- CaMgPH in R-3m, under biaxial strain of +2% in the (11-20) plane: PBEsol (remark: without LO-TO splitting) top zone-centre optical mode 1108 cm-1
- Ca3InO in Pm-3m: r2SCAN (remark: doubtful) conduction-electron mean free path at 300 K 2.908 nm
- Ba2CaZn3O3S3 in R3, -4.5% equibiaxial strain in (0001), other strain components zero: PBEsol low-frequency dielectric constant 10.4
- SrMg4SO4 in C2/m: PBEsol Debye temperature derived from elastic moduli 429.3 K